Calculated properties

the gas-phase dissociative ionization e⁻ + C2H5F → CH3CHF + H⁺ + 2 e⁻, parent molecule: fluoroethane / CCSD(T)//ωB97X-D3(BJ) / thermochemical threshold Eth(0 K): 17.81 eV
gas-phase dissociative ionization e⁻ + NbEtCl4 → NbEtCl3 + Cl⁺ + 2 e⁻ / PBE0-D3(BJ)//ωB97X-D3(BJ) (remark: not checked against measurements) / thermochemical threshold Eth(0 K): 16.15 eV
dissociative electron capture by gaseous CCl2I2 to give CCl2I⁻ and atomic iodine / B2GP-PLYP-D3(BJ)//ωB97X-D3(BJ) (remark: not checked against measurements) / thermochemical threshold Eth(0 K): -0.48 eV
dissociative electron capture by gaseous MoOI2 to give MoI2⁻ and atomic oxygen / ωB97M-V//ωB97X-D3(BJ) (remark: not checked against measurements) / thermochemical threshold Eth(0 K): 3.53 eV
dissociative electron capture by gaseous MnBr(CO)3 to form the MnBr(CO)2⁻ anion and neutral CO / B2GP-PLYP-D3(BJ)//ωB97X-D3(BJ) (remark: not checked against measurements; the double hybrid and the other functionals disagree; a ground state's spin is unsure) / thermochemical threshold Eth(0 K): 0.18 eV
dissociative attachment process e + CH2ClCH2Cl → CH2Cl + CH2Cl⁻ in the gas phase, parent molecule: 1,2-dichloroethane / r2SCAN-D4//ωB97X-D3(BJ) (remark: not checked against measurements) / thermochemical threshold Eth(0 K): 2.84 eV
gas-phase dissociative ionization e⁻ + CH2NHMe → NHMe + CH2⁺ + 2 e⁻, parent molecule: methylaminomethyl radical / ωB97M-V//ωB97X-D3(BJ) (remark: not checked against measurements) / thermochemical threshold Eth(0 K): 14.55 eV
loss of H⁻ from CF3CH2OH on gas-phase electron attachment to leave neutral CF3CHOH, parent molecule: 2,2,2-trifluoroethanol / r2SCAN-D4//ωB97X-D3(BJ) (remark: not checked against measurements) / thermochemical threshold Eth(0 K): 3.15 eV
dissociative electron capture by gaseous ZrHCl to give ZrCl⁻ and atomic hydrogen / r2SCAN-D4//ωB97X-D3(BJ) (remark: not checked against measurements) / thermochemical threshold Eth(0 K): 2.07 eV
gas-phase dissociative electron attachment e⁻ + PhEt → C8H9 (SMILES C[CH]c1ccccc1) + H⁻, parent molecule: ethylbenzene / B2GP-PLYP-D3(BJ)//ωB97X-D3(BJ) (remark: not checked against measurements; spin-contaminated) / thermochemical threshold Eth(0 K): 3.26 eV
the gas-phase dissociative ionization e⁻ + NiBr → Ni⁺ + Br + 2 e⁻ / ωB97M-V//ωB97X-D3(BJ) (remark: not checked against measurements; includes a large, rough spin-orbit shift) / thermochemical threshold Eth(0 K): 10.95 eV
gas-phase EI fragmentation pathway CCl4 + e⁻ → CCl3 + Cl⁺ + 2e⁻ / CCSD(T)//ωB97X-D3(BJ) / thermochemical threshold Eth(0 K): 15.80 eV